Simulation summary

HSE (33% exchange) defect energies with mass action predicts that ZnTe–CdTe alloy (10% CdTe) doped with P to 10^18.13 cm⁻³, grown at 750 °C, anion share 0.6 and a hydrogen partial pressure of 10^0 bar, with a post-growth anneal at 400 °C has a log10 of the holes per cm³ of 17.99, a log10 of the compensating charge per cm³ of 12.43 and a supersaturation of -0.114 eV.
Our DFT code (r2SCAN) gives a 4H-SiC crystal grown in hydrogen (10^−1 bar, 1800 °C, anion share 1) with Al incorporated at 10^19 cm⁻³ and then heat-treated at 1200 °C (remark: hydrogen from H2 or its compound with the anion, whichever gives it the lower chemical potential) a log10 of the holes per cm³ of 18.25, an acceptor level of 0.160 eV, a log10 of the compensating charge per cm³ of 12.61 and a supersaturation of -1.03 eV.
VASP (PBEsol with hybrid band edges) gives a crystal of WS2 grown at anion share 0.65 and a temperature of 1100 °C, with niobium doping of 10^20.7 per cm³ a log10 of the holes per cm³ of 20.70 and a log10 of the solubility per cm³ of 20.42.
VASP (PBEsol) predicts that a crystal of GaSe grown at anion share 0.5 and a temperature of 800 °C, with cadmium doping of 10^18 per cm³ has a log10 of the holes per cm³ of 17.62 and a supersaturation of -0.231 eV.
Our DFT code (r2SCAN) predicts that as-grown Si:B (B concentration 10^18.6 cm⁻³, growth at 1125 °C) has a log10 of the holes per cm³ of 18.60, a log10 of the solubility per cm³ of 20.04 and a supersaturation of -0.488 eV.
VASP (PBEsol with hybrid band edges) gives a crystal of GaAs grown at anion share 0.4 and a temperature of 900 °C, with beryllium doping of 10^19.5 per cm³ a log10 of the holes per cm³ of 19.50, a log10 of the compensating charge per cm³ of 16.33 and a supersaturation of -0.250 eV.
Our DFT code (r2SCAN) predicts that a crystal of GaAs grown at anion share 1 and a temperature of 700 °C, with zinc doping of 10^20.15 per cm³ has a log10 of the holes per cm³ of 20.15, a log10 of the compensating charge per cm³ of 17.93 and a supersaturation of 0.0393 eV.
VASP (PBEsol) predicts that GaAs, doped with 10^19.5 cm⁻³ Ca, grown at 550 °C with anion share 0.8 has a log10 of the holes per cm³ of 11.15, a log10 of the compensating charge per cm³ of 19.09 and a supersaturation of 1.24 eV.
VASP (PBEsol with hybrid band edges) predicts that a crystal of WSe2 grown at anion share 0.3 and a temperature of 600 °C, with tantalum doping of 10^19.7 per cm³ has a log10 of the holes per cm³ of 18.72, an acceptor level of 0.158 eV, a log10 of the solubility per cm³ of 20.40 and a supersaturation of -0.324 eV.
VASP (PBEsol) gives a crystal of ZnTe grown at anion share 0.1 and a temperature of 700 °C, with phosphorus doping of 10^17 per cm³ a log10 of the holes per cm³ of 17.38, a log10 of the compensating charge per cm³ of 12.12, a log10 of the solubility per cm³ of 20.05 and a supersaturation of -1.06 eV.
VASP (PBEsol with hybrid band edges) gives ZnTe with 5% MgTe, doped with 10^19.55 cm⁻³ P, grown at 700 °C with anion share 0.45 a log10 of the holes per cm³ of 19.54, a log10 of the compensating charge per cm³ of 17.96 and a supersaturation of 0.502 eV.
HSE06 defect energies with mass action predicts that Nb-doped (10^20.7 cm⁻³) WSe2 alloyed with 20% WS2 and grown at 1100 °C with an anion share of 0.65 has a log10 of the holes per cm³ of 20.70 and a supersaturation of -0.171 eV.